## ClF2NaSn in P2_1/m
vdW-DF3-opt2 results
calculated bandgap energy: 3.53 eV